[r2SCAN+rVV10] F-43m AlP(110) on P-4m2 Si3Ge(112) [diamond structure (110)]: work of separation = 2.64 J/m², minimum film–substrate interatomic distance = 2.29 Å, interfacial dipole step Δ_dip = -0.35 eV
[r2SCAN+rVV10 with HSE06 band edges] Fm-3m TiC(100)/I-42d AgGaS2(110) (remark: this method failed a lab check: a barrier's change between two metals on one substrate): electron barrier height = 1.44 eV, hole barrier height = 0.83 eV
[r2SCAN with HSE06 band edges] Pt in contact with diamond(100) (remark: this method failed its lab check): electron barrier height = 4.40 eV, hole barrier height = 0.90 eV; vs experimental value: Pt on C (diamond): Schottky barrier for holes = 2 eV (film, (100) face, B-doped CVD layer, oxidised surface)
[r2SCAN+rVV10] Im-3m Nb(110)/P42/mnm CrO2(100) junction: work of separation = 4.40 J/m², shortest distance across the interface = 2.03 Å, contact potential difference Φ(film) − Φ(substrate) = -1.70 eV
[r2SCAN meta-GGA] CaSi in contact with Si(100), with segregated B: interfacial energy = 0.70 J/m²
[r2SCAN with HSE06 band edges] Bi in contact with BeTe(001) (remark: this method failed a lab check: a barrier's change between two contacts on one III–V crystal; this method failed a lab check: a barrier's change between two nitrides or other such compounds on Si or Ge): electron barrier height = 2.01 eV, hole barrier height = 0.40 eV
[r2SCAN meta-GGA] Si in place of Al or Ga at the interface of Al0.5Ga0.5As on GaAs(001), 1.56×10¹⁴ per cm²: dopant energy on the Al sublattice deep inside Al0.5Ga0.5As, relative to the primary interface site = 0.02 eV, dopant energy on the Ga sublattice deep inside Al0.5Ga0.5As, relative to the primary interface site = 0.00 eV
[r2SCAN meta-GGA] crystalline Zr3W on amorphous Al2O3 with 4.5 O/nm² between them (remark: a learned potential made the glass): vacuum work function of the electrode cleaved from the insulator = 3.713 eV, ideal work of separation with unrelaxed surfaces = 2.528 J/m²
[r2SCAN+rVV10] Cu(001) on OsB2(110) (ruthenium diboride structure): work of separation = 3.43 J/m², work of adhesion (capped at twice the metal surface energy) = 3.43 J/m², equilibrium wetting angle θeq = 46 °, interfacial spacing d = 1.69 Å
[r2SCAN+rVV10] F-43m ZnTe(110) on F-43m InAs(110) (remark: this method missed its lab check): Ec(film) - Ec(substrate) = 1.55 eV
[r2SCAN meta-GGA] V3Ir in contact with Si(110): interfacial energy = 0.84 J/m²
[r2SCAN with HSE06 band edges] Ti3Cu4 in contact with Ge(111) (remark: this method failed its lab check): electron barrier height = 0.43 eV, hole barrier height = 0.22 eV